Computed values

formula; space group; case; method; remark; result
MgAl2O4 spinel; Fd-3m; niobium replacing aluminum; DFT (r2SCAN); -; "net atomic charge of Nb from Bader analysis, defect charge state +2 2.91 e; net atomic charge of Nb from Bader analysis, defect charge state +1 2.48 e; net atomic charge of Nb from Bader analysis, defect charge state 0 1.98 e; net atomic charge of Nb from Bader analysis, defect charge state -1 1.44 e"
otherwise H-terminated Si(110); -; band of the Si-H stretch of SiH bonded to three Si (2 modes per cell) beside the reacting site before the step BH3(g) → BH2* + H* (at two bonded surface atoms (bare Si and bare Si)), 1.3 nm² supercell; DFT (PBEsol); "not checked against measurements; rough, from few k-points"; IR intensity per cell summed over both in-plane directions 140 km/mol